Calculated properties

With DD-PBE0 on HSE06 geometries, we obtain for a missing O atom next to O-site F (v(O)–F(O)) in zircon-type ZrSiO4 (charge -2, spin 1/2, about Cs symmetry, nucleus: Si with 4 O at 1.63 to 1.67 Å, 2.8 Å from the atom with the most spin) a local spin population from Voronoi analysis of -0.009 electrons.
Calculations on interstitial oxygen in amorphous gallium zinc oxide (Ga:Zn = 2:1) (at a site where it rests at charge 0 as a peroxide ion, with O bonded to Ga at 1.90 Å, and O bonded to Zn at 2.05 Å, Zn at 2.08 Å, Ga at 2.19 Å) with HSE06 (relaxed in HSE06) (remark: a learned potential made the glass; not checked against measurements, and a related check on crystals missed; one site in one model; includes a lasting rearrangement of the glass) yield an effective correlation energy U of -0.48 eV.
With r2SCAN+rVV10, we obtain for ZrCl4/AlN(10-10)-(NH2,H) with one NH2 on every top Al and one H on every top N (1.08 intact molecules per nm²) an adsorption-induced deformation energy of the surface of 1.19 eV, an adsorbate distortion energy of 1.00 eV, an adsorbate-slab interaction energy, excluding deformation energies of -4.35 eV, a ΔE_c,nl on adsorption (nonlocal dispersion term) of -0.51 eV, a ΔZPE of adsorption of 0.02 eV and a highest harmonic ν̃ of the adsorbate of 369 cm^-1.
Calculations on the reaction O-AlEt2* + H2O → O-AlEt(OH)* + C2H6 (co-reactant's ligand exchange; following O-H* + AlEt3 → O-AlEt2* + C2H6; the grafted Al is bonded to one O and one OH of the surface) on hydroxylated hexagonal La2O3(0001), with 10.0 OH per nm² (1.20 nm² cell) with r2SCAN+rVV10 (remark: this method missed its lab check on barriers; a higher saddle may lie on the way; the barrier may be largely the molecule's release from another site; the saddle covers only a later part of the step; the saddle covers only part of the step) yield a reverse activation energy from the adsorbed products of 2.03 eV.
Calculations on the band of the O-H stretch of hydrogen-bonded OH bonded to two Hf (2 modes per cell) at the reacting site before the step O-H* + Si(nPr)Cl3 → O-Si(nPr)Cl2* + HCl on hydroxylated monoclinic HfO2(-111) slab carrying 2.3 bridging and 2.3 terminal OH groups per square nanometer (supercell cross-section 1.3 nm²) with r2SCAN+rVV10 (remark: such values missed their lab check in r2SCAN+rVV10) yield an intensity-weighted centroid of the harmonic frequencies of 3110 cm^-1 and a harmonic frequency with H replaced by D of 2269 cm^-1.
Calculations on N_O near the interface of the SiO2-capped polar faces of GaN (interface 1 between GaN (Ga face, (0001)) and amorphous SiO2, 2.3 Å into the SiO2, 2 Si nearest neighbours) with HSE (remark: one site in one model; this method missed its lab check; includes rebonding) yield a vertical charge transition level above the GaN VBM (charge 0 → -1) of 3.45 eV, a reorganization energy in the final charge state, q = 0 → -1 of 1.51 eV, a vertical charge transition level above the GaN VBM (charge -1 → 0) of 0.21 eV, a reorganization energy in the final charge state, q = -1 → 0 of 1.74 eV and a ΔQ between the relaxed geometries of charge states 0 and -1 of 10.3 amu^½ Å.
Calculations on Sn-site Ni (Ni(Sn)) in rutile stannic oxide (charge -1, spin 3/2, about D2h symmetry, nucleus: O with 1 Ni at 2.03 Å and 2 Sn at 2.03 to 2.04 Å, 2.03 Å from the atom with the most spin, mean of 4 alike) with HSE (remark: the ground state is unsure) yield a principal component of A(¹⁷O) with the smallest absolute value of -13.3 MHz, an intermediate-magnitude principal value of the ¹⁷O hyperfine tensor of -15.9 MHz, a ¹⁷O principal hyperfine coupling constant (largest in magnitude) of -31.9 MHz and a core contribution to the ¹⁷O Fermi contact term of 5.20 MHz.
With r2SCAN ΔSCF on r2SCAN+rVV10 geometries, we obtain for an N atom (in NH2; bonded to 2 H, and to 2 Cu of the surface; one of 2 alike) of the adsorbed product of the step N2H4 → NH2* + NH2* (N2H4 dissociates at its N-N bond) on bare Cu(111) (coverage 1.14 per nm²) (remark: the product may have lower forms) an E_B(N 1s) (E_F = 0, calibrated to one experimental line) of 397.56 eV.
Calculations on a Zn atom (bonded to 4 O; 3.94 Å from the defect) at an O vacancy with one H 3.1 Å away (charge -1; as H on metal; the missing O was bonded to 1 In, 2 Ga and 1 Zn; the metals nearest to the vacant site are Zn at 1.6 Å, In at 2.0 Å, Ga at 2.3 Å, In at 3.2 Å and Ga at 3.4 Å) in amorphous InGaZnO4 of low density (5.24 g/cm³) with r²SCAN (remark: such values missed their lab check; a learned potential made the glass; it may ionize in a larger cell; metals trap two of the electrons, and in HSE06 such forms are almost never as stable as charge +1) yield a ⁶⁷Zn C_Q of 22.8 MHz and an electric field gradient asymmetry parameter of 0.54.
With HSE, we obtain for Ge on Si's site next to Hf on Si's site in β-Si3N4 (P63/m) (net spin 1 μB at charge -1 and 0 μB at charge -2, in a metastable form at charge -1) (remark: it has rearranged away from the named sites; one charge is never the lowest (negative U); such energies were too low in their lab check) a vertical photoluminescence energy for electron capture at charge -1 of 1.48 eV, a vertical excitation energy from the defect level to the CBM, initial charge state -2 of 4.28 eV, a classical (Franck-Condon) emission energy for radiative hole capture at charge -2 of 1.48 eV and an E_abs for hole photoemission to the valence band from q = -1 (vertical) of 4.29 eV.
Calculations on a shorted capacitor of polar (Pca21) ZrO2 (001) between Ti-ended TiN(111) electrodes (8 cation planes thick, rock-salt TiN strained to fit the film, abrupt single-domain model, polarization counted from cubic fluorite, with 1/2 O removed and 1/2 F added for each outermost cation at its top interface, at the top electrode) with TASK on r2SCAN+rVV10 geometries (remark: the same calculation in r2SCAN+rVV10 missed its lab check; a band edge is near the Fermi level in r2SCAN+rVV10, so carriers may spill into the film; electrons in the film probably pin an interface's barrier; includes any change in the interface's bonding) yield a change in electron Schottky barrier height on polarization reversal (P away from minus toward the electrode) of 0.12 eV.
With r²SCAN, we obtain for Al on Ga's site next to a vacancy of Ga in wurtzite GaN (P63mc) (net spin 1 μB at charge -2 and 0 μB at charge -3) (remark: this method missed its lab check) a charge-state transition level (-2/-3) referenced to the VBM of 1.72 eV and a charge-state transition level (-2/-3) under the CBM of 0.64 eV.
Calculations on ZrO2 (polar orthorhombic Pca2₁) doped with Zn on 3.12% of the cation sublattice and charge-balanced by vacancies on 1.56% of O sites ((001) epitaxial film, +2% biaxial strain, alloy modeled by one Zr31ZnO63 SQS, polarization reversal of 32 formula units along the lowest path found without constraints) with r2SCAN+rVV10 (remark: not checked against measurements; the path passes a structure below both polar states) yield a polarization switching barrier of 12.9 meV per formula unit.
With LAK on r2SCAN geometries, we obtain for an O atom (bonded to 1 Ga and 3 Zn; to 1 Ga and 2 Zn without the defect; 2.52 Å from the defect) at interstitial H (charge -1; as H on metal; nearest metals Zn at 1.7 Å, Zn at 1.7 Å, Ga at 2.6 Å, Ga at 3.0 Å and Zn at 3.4 Å) in amorphous Ga-Zn oxide (Ga:Zn = 1:1) (remark: such values missed their lab check; a learned potential made the glass; the structure isn't a minimum in HSE06; usually not the lowest form at this charge) a C_Q(¹⁷O) of 2.34 MHz.
With a mean-field microkinetic model on r2SCAN+rVV10//rev-vdW-DF2 (worse than guessing on published processes), we obtain for Ti(N(CH3)2)4/SiH2I2 thermal ALD of TiSi2 on Si/Ti-terminated C54-TiSi2(131) (a < b < c setting) (doses: 10 Pa for 2 s then 100 Pa for 10 s, with 5 s purges) (remark: this model missed its lab check; the model has no sink for the precursor's carbon, so any that stays limits growth; saturation is unsure, as dense layers rebuild the surface; no growth of TiSi2, with solid C favoured; that may be false, as this functional puts deposition too far uphill; not yet steady) a net areal density of Si atoms added per cycle at 300 °C of 0.027 atoms/nm² and a net areal density of Ti atoms added per cycle at 300 °C of 0.013 atoms/nm².
With RPA@PBEsol//r2SCAN+rVV10, we obtain for the reaction HF(g) → HF(surface, split or whole) on initially bare rutile GeO2(110), after adsorbing 8.4 HF per nm² (1.07 nm² cell) (remark: not checked against measurements; sensitive to the slab's thickness) a mean differential reaction energy over the range from zero to this coverage of -1.13 eV.